Calculated properties

* gas-phase dissociation ZnH(vinyl) → ZnH + C2H3: CCSD(T)//ωB97X-D3(BJ) (remark: not checked against measurements) bond dissociation energy (BDE) at 0 K 3.59 eV
* interstitial O in amorphous In-Zn-O with an In/Zn atomic ratio of 2/1, at a site where it rests at charge 0 as a peroxide ion, with O bonded to In at 2.18 Å, In at 2.28 Å, In at 2.38 Å, In at 2.59 Å, and O bonded to In at 2.23 Å, In at 2.33 Å, In at 2.49 Å, Fermi level at the conduction band minimum, against ½O2: HSE06 (remark: a learned potential made the glass; not checked against measurements, and a related check on crystals missed; one site in one model) formation energy in charge state 0 1.08 eV, formation energy in charge state -2 -0.25 eV
* Al2O3 (amorphous, 7.2 surface OH per nm²), C atom (bonded to 3 H and Al) of intact adsorbed AlMeCl2, at a coverage of 0.90/nm²: r2SCAN ΔSCF on r2SCAN+rVV10 geometries (remark: not checked against measurements; one small patch, and a learned potential made the glass; the surface is metastable, as it has a lower form) core-level C 1s binding-energy shift (relative to C bonded to 3 H and Al in gaseous AlMeCl2) -1.64 eV, initial-state part of the C 1s shift (relative to C bonded to 3 H and Al in gaseous AlMeCl2) -1.02 eV, final-state (screening) part of the C 1s shift (relative to C bonded to 3 H and Al in gaseous AlMeCl2) -0.62 eV
* a-InGaZnO (In:Ga:Zn = 1:2:1), Zn atom (bonded to 4 O at 1.86 to 2.04 Å), quenched structure 4, no defects: HSE06 on r2SCAN geometries (remark: such values missed their lab check; a learned potential made the glass; the sign means little, as η is near 1) C_Q(⁶⁷Zn) 26.1 MHz
* GaPdY in Pnma, no. 62, crystal structure from r2SCAN, cell edges b, a, c in order of increasing length: LAK + Boltzmann transport with a constant relaxation time (remark: the same calculation in r2SCAN missed its lab check on Hall coefficients for a constant mean free path) low-field ordinary Hall constant at 295 K for a field applied along the a direction (positive if hole-like) -1.10 ×10⁻¹⁰ m³/C, ordinary Hall effect (OHE) coefficient in a weak b-axis magnetic field at 295 K (negative for electrons) -4.37 ×10⁻¹⁰ m³/C, R_H (ordinary, B → 0, B ∥ c, T = 295 K, negative if electron-like) -0.563 ×10⁻¹⁰ m³/C, direction-averaged ordinary low-field Hall coefficient R_H at 295 K (negative for electrons) -2.01 ×10⁻¹⁰ m³/C
* gas-phase reaction BBr3(NHMe2) → BBr3 + HNMe2: CCSD(T)//PBE0-D3(BJ) DH_298 (bond dissociation enthalpy) 151.0 kJ/mol
* the product complex of the gas-phase oxygen transfer Ru(PhEt) + N2O → RuO(PhEt) + N2, triplet; PhEt: ethylbenzene: ωB97X-D3(BJ) (ωB97X-V for some structures) entropy relative to the separated reactants at 298 K and 1 bar -131.5 J/(mol K)
* CH3C(O)2CHC(CH3)O* → acac* + O* on the Ir(111) surface, acac: acetylacetonate: optB88-vdW//rev-vdW-DF2 (remark: the same calculation in rev-vdW-DF2 missed its lab check) E_TS − E_IS, with the adsorbed reactant as initial state 0.82 eV
* second transition state (TS2) in the mechanism by which HF cleaves the Si–Ge bond of SiF3-GeH3 (a cluster representing SiGe) in water, 3 further explicit waters, etchant at 1 mol/L, associative path; at this point: Si-Ge breaks: B3LYP-D4/C-PCM Si–Ge distance to the leaving group 3.283 Å, modulus of the imaginary frequency ω_i 123 cm⁻¹
* an isolated pair of neutral C and O atoms, lowest electronic state found, relative to the separate atoms: scalar-relativistic ωB97M-V (remark: not checked against measurements) interaction energy at a separation of 0.05 Å 9977.3 eV, interaction energy at a separation of 0.07 Å 6395.1 eV, interaction energy at a separation of 0.1 Å 3845.0 eV, interaction energy at a separation of 0.125 Å 2714.2 eV, interaction energy at a separation of 0.15 Å 1994.7 eV, interaction energy at a separation of 0.2 Å 1169.0 eV
* gas-phase dissociative electron attachment e⁻ + Rh(acac)2 → Rh(acac)⁻ + acac, acac: acetylacetonato: r2SCAN-D4//ωB97X-D3(BJ) (remark: not checked against measurements; a ground state's spin is unsure) 0 K thermochemical limit for the reaction 3.48 eV
* AlNi in Pm-3m, no. 221, suspended (111)-oriented film, 1.07 nm in thickness,, thickness 13 atomic layers, two Al-terminated surfaces, plus an ordered top-side H adlayer, areal density 7.1 at./nm², T = 300 K, I ∥ [10-1]: PBEsol on rescaled r2SCAN geometries (remark: not checked against measurements) Sharvin conductance per width G_Sh/W at a Fermi-level offset of -0.2 eV 8.95 G₀/nm, Sharvin conductance per width G_Sh/W at a Fermi-level offset of -0.1 eV 9.65 G₀/nm, Sharvin conductance per width G_Sh/W at a Fermi-level offset of +0.1 eV 10.2 G₀/nm, Sharvin conductance per width G_Sh/W at a Fermi-level offset of +0.2 eV 9.96 G₀/nm
* bare Ru(0001), Cl atom (in ClGe; bonded to Ge) of reacted GeCl4 (split into ClGe (on Ru) and 3 × Cl (on Ru)), coverage 0.99 per nm²: r2SCAN on r2SCAN+rVV10 geometries (remark: other products may be lower; a charge-transfer final state, so the main line may lie higher) Q_Bader of Cl (final state, incl. core-hole charge) 0.04 e, change in adsorbate Bader electron population from the ground state to the core-hole state (overestimates electron transfer) 0.90
* PH3/NiSi(010), clean surface, Pnma setting (b shortest), coverage 0.89 per nm², reacted: split into PH2 (on Si) and H (on Si), 1 P-H bond opened: vdW-DF2 (remark: not checked against measurements; the thin slab distorts; the surface is metastable, as it has a lower form; other products may be lower) adsorption energy of the reacted state relative to the gas-phase molecule (negative if exothermic) -1.07 eV
* aqueous conversion of [Ru(C6H5O2)(H2O)4]²⁺ (octahedral, doublet, ligand bound by 1 phenolic O and 1 phenolic OH, protonated at coordinated phenolic O) to [Ru(C6H6O2)(OH)(H2O)4]²⁺ (octahedral, doublet, ligand bound by 1 phenolic OH, protonated at coordinated phenolic O and phenolic O), balanced by liquid water; ligand, in any protonation state: catecholate: ωB97M-V/SMD//B3LYP-D4 with no outer waters (remark: not checked against measurements) ΔG⦵ at 25 °C 38.8 kJ/mol
* gas-phase reaction SiH3(NHEt) → SiH4 + HN=CHMe: transition-state theory on PBE0-D3(BJ) (remark: not checked against measurements) log10 k_uni (s⁻¹) in the high-pressure limit at 200 °C -20.9, log10 k_uni (s⁻¹) in the high-pressure limit at 300 °C -15.0, log10 k_uni (s⁻¹) in the high-pressure limit at 400 °C -10.9
* Ge-Ge bond cleavage by aqueous HF in the Ge(SiH3)2(OH)-GeH3 cluster model of SiGe, 1 M etchant, 3 more waters treated explicitly, direct channel with no intermediate adduct, distinct from the lowest-lying path found: PBE0-D3(BJ)/SMD//B3LYP-D4 (remark: this method missed its lab check; ωB97M-V's barriers for Ge and SiGe are far above those from measured etch rates) ΔG‡ at 25 °C (maximum rise in G from the reactants or any prior minimum) 142.4 kJ/mol
* Sn-substituted Pca2₁ HfO2, 3.12% of cation sites, 0 GPa, Hf31SnO64 quasirandom supercell, single configuration: PBEsol (remark: not checked against measurements) K_VRH 216 GPa, Hill average of the shear modulus, μ_H 112 GPa
* Si–N bond cleavage in the silicon nitride cluster model Si(NHSiH3)2(OH)-NHSiH3 by HF with H3PO4 in aqueous solution, with 3 extra water molecules treated explicitly, 1 mol L⁻¹ preassembled etchant, via an associative pathway: B3LYP-D4/C-PCM (remark: this method missed its lab check; another path, with a much lower barrier, may be taken instead; ωB97M-V's Si-N barriers are far below those from measured etch rates) free energy rise between the two structures that determine the ωB97M-V barrier (25 °C) 78.4 kJ/mol
* amorphous InZnO_x (In/Zn = 1/1), O atom (bonded to 3 In and 1 Zn; 2.93 Å from the defect) at an O vacancy (charge 0; the missing O was bonded to 2 In and 2 Zn; nearest metals Zn at 1.6 Å, In at 2.0 Å, Zn at 2.1 Å, In at 2.3 Å and Zn at 3.4 Å): r²SCAN (remark: not checked against measurements; a learned potential made the glass; it may ionize in a larger cell; with the core hole its sign may differ) initial-state ΔBE(O 1s) vs. the O mean in the defect-free film 0.37 eV, initial-state oxygen 1s core-electron binding energy minus that of the same atom without the defect 0.16 eV
* gaseous MoMeF2, name: difluoro(methyl)molybdenum: B2GP-PLYP-D3(BJ)//ωB97X-D3(BJ) (remark: the doublet is spin-contaminated, so the true gap may differ much) change in electronic energy from quartet to doublet 0.59 eV
* perovskite-type KNbO3, (001) epilayer with 0% biaxial strain, sp. gr. R3m, pseudocubic a ≤ b: r2SCAN+rVV10 (remark: not checked against measurements) a-axis lattice constant 4.007 Å, length of lattice vector b 4.007 Å, unit cell parameter c 4.007 Å, volume per formula unit 64.34 Å³, avg. ∠M–X–M (X = anion linking MX₆ octahedra) 171.6 degrees, max(abs(α − 90°), abs(β − 90°), abs(γ − 90°)) 0.1 degrees
* δ-HfN: r2SCAN with spin–orbit coupling (remark: not checked against measurements) λ 0.968, electron–phonon transport coupling parameter 1.35, Allen-Dynes logarithmic average phonon frequency 21.9 meV
* AlH3 on Rh(111): rev-vdW-DF2 d(Al_ads–Rh_surf), shortest 2.47 Å, d(H_ads–Rh_surf), shortest 1.61 Å, r_max(Al–H), adsorbate-internal bonds 2.03 Å